DFT results

We ran r2SCAN+rVV10 on Aea2 Si2CN4(100) on F-43m NbRuSb(110) and found that its interfacial work of separation is 1.51 J/m2, its shortest film–substrate distance is 2.11 Å and its dipole-induced potential shift at the interface is 0.75 eV.
When the C15 ZrW2(110)/tetragonal Si3Ge(112) [diamond structure (110)] interface is calculated with r2SCAN+rVV10 (remark: this method failed a lab check: work of separation), the interfacial work of separation is 4.67 J/m2.
We ran r2SCAN+rVV10 on the cubic Rb2PtCl6(110)/cubic AlP(110) interface and found that its interfacial work of separation is 0.56 J/m2, its shortest film–substrate distance is 2.14 Å and its dipole-induced potential shift at the interface is 0.74 eV.
We ran r2SCAN+rVV10 on I4/mmm Hf3Te2(001) on Pnma Sr3SiO(010) (remark: this method failed a lab check: work of separation) and found that its interfacial work of separation is 0.76 J/m2.
We ran r2SCAN+rVV10 on the hexagonal TaB2(10-11)/cubic CsAu(110) interface (remark: this method failed a lab check: work of separation) and found that its interfacial work of separation is 0.97 J/m2.
We ran r2SCAN+rVV10 on the cubic LiZn(110)/spinel Mg2GeO4(110) interface (remark: this method failed a lab check: work of separation) and found that its interfacial work of separation is 2.74 J/m2.
We ran r2SCAN+rVV10 on the hexagonal TaB2(0001)/cubic ZrRh3(111) interface and found that its interfacial work of separation is 5.47 J/m2, its shortest film–substrate distance is 2.46 Å and its work function difference (TaB2 minus ZrRh3) is 0.37 eV.
When the cubic GaSb(110)/cubic CdSe(110) interface is calculated with r2SCAN+rVV10, the interfacial work of separation is 1.11 J/m2, the shortest cross-interface distance d_min is 2.48 Å and the dipole-induced energy shift at the interface is -0.20 eV.
When Ir(111) deposited on W-terminated tungsten carbide-type WC(0001) is calculated with r2SCAN+rVV10 (remark: this method failed its lab check), the interfacial work of separation is 6.26 J/m2, the adhesion energy Wad (capped at twice the metal's surface energy) is 5.81 J/m2 and the contact angle is 0 deg.
We ran r2SCAN+rVV10 on the cubic Ba3SnO(110)/hexagonal TiB2(0001) interface and found that its interfacial work of separation is 2.08 J/m2, its shortest film–substrate distance is 2.84 Å and its work function difference (Ba3SnO minus TiB2) is -4.29 eV.
When the orthorhombic Zr3AlN(001)/rhombohedral RbLuS2(0001) interface is calculated with r2SCAN+rVV10 (remark: this method failed a lab check: work of separation), the interfacial work of separation is 0.26 J/m2.
We ran r2SCAN+rVV10 on Ca(111) deposited on N-terminated ε-Fe2N-type Ta2N(−12−11) and found that its interfacial work of separation is 2.02 J/m2, its adhesion energy Wad (capped at twice the metal's surface energy) is 1.12 J/m2, its contact angle is 0 deg and its interface spacing is 1.47 Å.